Compound & System & Functional & Nearest-neighbour H–Mo spacing (minimum) [Å] & Bader charge on the hydrogen solute [e] & Δδ_n (normal expansion, relative to clean GB) [Å] \\
\hline
hydrogen at the symmetric [001] tilt boundary Σ13 (510) of bcc molybdenum & interstitial, 3.95 solute atoms per nm² & DFT-r2SCAN & 1.94 & -0.46 & 0.05 \\